With MACE-MPA-0 (machine-learned potential), we obtain for Sc6ZrNb intermetallic [Pmm2, No. 25] a volume of 22.5 A^3/atom. Calculations on LaScAl2O6 [P4/mmm] with AM05 yield an electron effective mass m* of 0.71 m0. Calculations on Ga2HfMg2Rh2Zr [Fmm2, No. 42] with r2SCAN+rVV10 (remark: doubtful: it includes the strain energy of another functional's geometry) yield an energy relative to the P-4m2 ordering with 100% unlike pairs of 32.58 meV atom⁻¹. Calculations on VMn2 intermetallic [Fd-3m, No. 227] with MACE-MPA-0 (machine-learned potential) yield a volume of 11.7 A^3/atom.